DFT results

Calculations on a freestanding (001)-oriented HfO2 thin film 6 cation layers thick, cut from the ferroelectric orthorhombic Pca2_1 phase (polar axis c, in-plane lattice relaxed, with areas as cut, bare, faces named by its polarization as cut) with PBEsol on r2SCAN+rVV10 geometries (remark: not checked against measurements; the film left that phase as it relaxed, and what it became depends on the search) yield an excess energy per surface area (mean of both faces, relative to the crystal) of 1.298 J/m², an energy relative to the bulk monoclinic (P21/c) phase of 413.8 meV per cation and a vacuum level at the polarization's positive face minus that at its negative face of 0.00 eV.
Calculations on dissociative electron attachment to gas-phase TaCl4(OSiH3) producing TaCl4⁻ and SiH3O with ωB97M-V//ωB97X-D3(BJ) (remark: not checked against measurements; a ground state's spin is unsure) yield a thermochemical threshold energy at 0 K of 2.70 eV.
Calculations on charge-compensated Er-doped tetragonal HfO2 (P42/nmc) with Er on 18.8% of cation sites and vacancies on 4.69% of O sites (stress-free, one quasi-random Hf26Er6O61 cell) with HSE06 (remark: the same calculation in r2SCAN+rVV10 missed its lab check; the tetragonal cell is distorted, and is tetragonal only on average; the cell is held, and may deform if free; nearer to cubic than to tetragonal) yield a mean static permittivity (at fixed strain) of 28.5, a lowest principal static permittivity (at fixed strain) of 24.7, a middle principal static permittivity (at fixed strain) of 25.8 and a highest principal static permittivity (at fixed strain) of 35.1.
Calculations on the gas-phase dissociation SnMe3(OPh)⁺ → SnMe2(OPh)⁺ (rearranged) + CH3 with ωB97M-V//ωB97X-D3(BJ) (remark: not checked against measurements) yield a dissociation energy at 0 K of 2.19 eV.
Calculations on CHC(C)CH(ads) on Mo(111) with rev-vdW-DF2 (remark: this method missed its lab check) yield a formation energy (against CH4(g) and H2(g)) of 3.41 eV.
With optB88-vdW//r2SCAN+rVV10, we obtain for MoCl5 adsorbed on a full inhibitor layer of pyridine (bound by pyridine → C5H4N* + ½ H2; 4.7 per nm²), less one molecule per cell, on bare (111) face of copper (1.48 nm² cell) (remark: not checked against measurements) a molecular adsorption energy (negative if bound) of -2.91 eV.
Calculations on wurtzite-type GaN with ytterbium substituted on 33.3% of the cation sites (stress-free, one quasi-random Ga32Yb16N48 cell) with PBEsol (remark: not checked against measurements) yield a longitudinal sound speed along c at open circuit of 5.57 km/s.
With r²SCAN, we obtain for a vacant Al site next to a Ge substitutional on Al (Va_Al–Ge_Al) in 2H-AlN (charge -2, atom: N with 1 Ge at 1.79 Å and 2 Al at 1.82 Å, 1.8 Å from the defect) a Bader charge of N (ground state) of -2.02 e and a change in the Bader charge of N (from the perfect crystal) of 0.39 e.
Calculations on SiHMe3 adsorbed on hydroxylated α-Al2O3(0001), with 15.3 bridging OH per nm² (coverage 0.73 per nm², intact) with ωB97M-V//r2SCAN+rVV10 (remark: not checked against measurements) yield an adsorption energy (negative if bound) of -0.46 eV.
Calculations on interstitial O (O_i) in cubic Ir (Fm-3m) (most stable site, O next to 4 Ir, O taken from O2 gas) with RPBE on rescaled r2SCAN geometries (remark: the same calculation in r2SCAN missed its lab check on heats of solution) yield a solution energy (without zero-point energy) of 2.59 eV and a solution energy (with zero-point energy from r2SCAN) of 2.66 eV.
Calculations on the gas-phase dissociation SnEtCl⁻ → SnCl⁻ + C2H5 with ωB97M-V//ωB97X-D3(BJ) (remark: not checked against measurements) yield a dissociation energy at 0 K of 2.08 eV.
With rev-vdW-DF2, we obtain for the band of the rock of CH3 bonded to N (mixed with the antisymmetric deformation of CH3 bonded to N; the highest in wavenumber of 4 such; one mode per cell) at the reacting site after the step O-H* + O-Hf(C5H5)(NMe2)2* → (O)2Hf(C5H5)(NMe2)* + HNMe2 (earlier: HfCp(NMe2)3 binds at O-H and loses NMe2 as HNMe2) on amorphous SiO2 slab bearing 4.1 OH per square nanometer of surface (1.5 nm² cell) (remark: not checked against measurements; one small patch, and a learned potential made the glass; the product may have lower forms) an infrared intensity (per cell, field normal to the surface) of 1.5 km/mol.